Calculated properties

transition-state theory on r²SCAN+rVV10 with PBEsol's prefactor run on single In adatom at a close-packed step on the Nb(110) surface (remark: this method missed its lab check on barriers; the program warned about an electronic state; the slab's magnetism may be an artefact) finished: terrace diffusion hop rate per path at 25 °C = 9.5e+09 s⁻¹, terrace diffusion hop rate per path at 100 °C = 2.5e+10 s⁻¹
r²SCAN on HSE06 geometries run on monoclinic ZrO2 (P21/c), Sc on Zr's site next to Y on Zr's site, charge -1, spin 1/2, about C1 symmetry, nucleus: O with 2 Zr at 2.05 to 2.12 Å and 1 Sc at 2.08 Å, 2.8 Å from the atom with the most spin (remark: this charge is never the stable one) finished: ¹⁷O NQCC = -1.38 MHz, spin-up minus spin-down electron count in the atom's Voronoi cell = 0.067 electrons
r2SCAN meta-GGA run on antipolar o-HfO₂ (Pbca) with 6.25% Er cation substitution compensated by 1.56% vacancies on the O sublattice, in-plane cell vectors of the polar phase's (001) plane scaled by +2% biaxial strain, own orientation of lowest energy, one special quasi-random Hf₃₀Er₂O₆₃ cell (remark: not checked against measurements) finished: shortest edge length of the pseudo-cubic unit cell = 4.962 Å, pseudocubic lattice parameter bpc, with apc ≤ bpc ≤ cpc = 5.145 Å, longest edge of the pseudocubic cell = 5.365 Å
LAK ΔSCF on r²SCAN geometries run on amorphous oxide of In and Zn in the atomic ratio 1:2, Zn atom (with a share of the trapped electrons; neighbours O at 1.97, 2.01 and 2.43 Å; nearest metal Zn at 2.43 Å; 1.48 Å from the defect) at an O vacancy (charge 0; the missing O was bonded to 1 In and 3 Zn; nearest metals Zn at 1.5 Å, Zn at 1.7 Å, Zn at 1.8 Å, In at 2.8 Å and In at 2.9 Å) (remark: not checked against measurements; a learned potential made the glass) finished: Zn 2p core-level shift (CLS) from the mean Zn binding energy in the pristine film = 0.63 eV